Calculated properties

Q: What does r2SCAN meta-GGA give for nickel copper boride (Ni2CuB) (No. 63)?
A: The modulus of rigidity (G) is 71 GPa and the elastic modulus is 192 GPa.

Task: estimate the HSE06 hybrid DFT result for Ag3AsS4 (I-42m).
Answer: calculated band gap E_g 1.52 eV